First-principles data

Task: estimate the r2SCAN+D3(BJ) result for alpha-bismuth monoiodide (started as C2/m (form 2)) (remark: doubtful: it includes the strain energy of another functional's geometry).
Answer: E − E(C2/m, form 1) 0.880 meV atom⁻¹

Q: What does r2SCAN+rVV10 give for monoclinic Hf₄CN₃ (C2/m) (started as C2/m (form 2)) (remark: doubtful: it includes the strain energy of another functional's geometry)?
A: The E − E(C2/m, form 1) is -6.35 meV atom⁻¹.